compound; system; method; remark; initial state (IS) energy with the zero set at the noninteracting neutral dangling bond, gas-phase H2 and Al0.25Ga0.75N valence-band-edge hole [eV]
N DB with two Ga back bonds and one Al back bond near the Si3N4/Al0.25Ga0.75N interfaces on the polar faces; 0.9 Å into the Al0.25Ga0.75N from interface 2, the N face, (000-1), of Al0.25Ga0.75N against Si3N4, total charge +1, reaction: N-H + H on an anion → bare N + H2; DFT-r2SCAN; "one path at one site in one model; not checked against measurements"; -5.41